compound, symmetry, method, remark, formation energy from the elements [eV/atom]
HfTiNi2W2 intermetallic, #44, WC, doubtful: it includes the strain energy of another functional's geometry, -0.10
YScCSe, P63mc, GGA-PBEsol, -, -1.21
CaCu2Sn2 intermetallic, #12, r²SCAN, -, -0.34
RbK2LaBr6, R3, GGA-PBEsol, -, -1.98
V2MoO8 (vanadium molybdenum oxide), #8, HSE, doubtful: it relaxed to a cell whose proportions differ from the given one's by over 8%, -2.17
C3Si2, #44, r²SCAN, -, 0.39
Cs3Tl2InO6 (cesium thallium indium oxide), #12, DFT-LDA, doubtful: it includes the strain energy of another functional's geometry, -1.45
InPtAl5 intermetallic, #123, r²SCAN+rVV10, -, -0.25